formula; symmetry; functional; remark; energy of formation [eV per atom]
NbZn2 intermetallic; I4/mmm, no. 139; rev-vdW-DF2; -; -0.09
cadmium zinc telluride Cd3ZnTe4; Amm2, no. 38; rSCAN; doubtful: it includes the strain energy of another functional's geometry; -0.55
strontium platinum oxide Sr2PtO4; Imma, no. 74; DFT (r2SCAN); -; -1.96
Zn5Se3Te2; C2/m, no. 12; DFT (r2SCAN); -; -0.40